Simulation summary

α-cristobalite SiO2(101) with 4.9 single silanols per nm², O atom (in H3O2Si; bonded to H and O; accepting an H bond from O, donating an H bond to O) of the adsorbed product of the step O-SiH3* + H2O2 → O-SiH2(OOH)* + H2 (earlier: SiH3(NiPr2) binds at O-H and loses NiPr2 as HNiPr2), coverage 0.61 per nm² by r2SCAN on r2SCAN+rVV10 geometries (remark: the product may have lower forms) -> Bader charge of O (ground state) -0.69 e
hydroxyl-covered hexagonal La₂O₃(0001) bearing 10.0 OH groups per square nanometer, surface O atom (bonded to H and 2 La, and to Al of the adsorbate; 0.2 Å above the adsorbate-free surface's top heavy atom) beside the adsorbed product of the step O-AlMeCl* + H2O → O-AlCl(OH)* + CH4 (earlier: AlMe2Cl monomer binds at O-H and loses Me as CH4), θ = 0.83 nm⁻² by r2SCAN on r2SCAN+rVV10 geometries (remark: one of several forms of this termination; the surface is metastable, as it has a lower form; the product may have lower forms) -> Bader charge of O (ground state) -1.45 e